DFT results

clean (0001) surface of ruthenium, reaction [C6H6N]* + Ru(PhEt)(Et-chd) → [C6H6N]Ru(PhEt)* + Et-chd (Ru(PhEt)(Et-chd) = (1-ethyl-1,4-cyclohexadiene)(ethylbenzene)ruthenium) at a full inhibitor layer of aniline (bound by aniline → C6H6N* + ½ H2; 1.9 per nm²), less one molecule per cell,, 1.57 nm² cell, gas at 10 Pa by transition-state theory on rev-vdW-DF2//r2SCAN+rVV10 (remark: not checked against measurements; a spectator ligand has slipped on or left its metal; from a constrained structure, not a true saddle; with estimated vibrations) => log10 of the net rate per site in s⁻¹ at 150 °C, ignoring competing reactions -26.2, log10 of the net rate per site in s⁻¹ at 250 °C, ignoring competing reactions -18.7, log10 of the net rate per site in s⁻¹ at 350 °C, ignoring competing reactions -13.6
clean (110) surface of molybdenum, reaction [O]* + Mo(CO)6 → [O]Mo(CO)5* + CO at a full inhibitor layer of butanoic acid (bound by nPrCOOH → C4H7O* + O* + ½ H2; 3.9 per nm²), less one molecule per cell,, 1.54 nm² cell, gas at 10 Pa by transition-state theory on r2SCAN+rVV10 (remark: not checked against measurements; from a constrained structure, not a true saddle; other bonds change too; with estimated vibrations) => log10 of the net rate per site in s⁻¹ at 150 °C, ignoring competing reactions -3.0, log10 of the net rate per site in s⁻¹ at 250 °C, ignoring competing reactions -3.1, log10 of the net rate per site in s⁻¹ at 350 °C, ignoring competing reactions -3.2